1. LuRu2P2 in I4/mmm: r2SCAN G-modulus 108.6 GPa, Young's modulus E 274 GPa
2. La2CuFeO6 in P21/c: r2SCAN+U theoretical energy band gap 0.60 eV